Calculated properties

The reaction Al-O + HBr → Al-Br + H-O of one molecule with one Al-O bond in vitreous Al₂SiO₅ (at one 1.91 Å bond picked as typical, with the attacked Al bonded to 6 O, and the leaving O to 3 Al at angles of 95° and 164° to the bond, before the molecule comes) was studied in r²SCAN+rVV10 (remark: a learned potential made the glass), where its atoms-in-molecules (AIM) charge on the Al undergoing attack equals 2.53 e and its Bader charge on the leaving O atom equals -1.64 e.

Within LAK on r²SCAN geometries, an In atom (bonded to 4 O; to 5 O without the defect; 3.08 Å from the defect) at interstitial H (charge -1; as a hydroxyl; nearest metals Ga at 2.4 Å, Ga at 2.5 Å, In at 2.6 Å, Ga at 2.7 Å and In at 2.9 Å) in amorphous In-Ga-Zn-O (In:Ga:Zn = 2:3:1) (remark: such values missed their lab check, which had only other elements; a learned potential made the glass; it may ionize in a larger cell; metals trap two of the electrons, and in HSE06 such forms are almost never as stable as charge +1) is found to have a C_Q(¹¹⁵In) of -169 MHz.